Computed values

With DFT (r2SCAN), we obtain for La3Fe2Sn4 (C2/m, no. 12) a magnitude of the Fe spin magnetic moment with spin-orbit coupling of 2.85 μ_B.